{"compound": "Ag2Zn5Al", "space_group": "Pbam", "method": "r2SCAN", "width of the hyperbolic region [eV]": 0.00, "average imaginary part of the interband relative permittivity (800–2500 nm)": 48}
{"compound": "In3Sn", "space_group": "P4/mmm", "system": "119Sn Mössbauer spectrum", "method": "r2SCAN", "Sn Mössbauer isomer shift with respect to CaSnO3 or SnO2 [mm/s]": 2.84, "Sn quadrupole splitting [mm/s]": 0.20, "V_zz(Sn) [×10²¹ V/m²]": -2.38, "Sn quadrupolar asymmetry parameter η_Q": 0.00}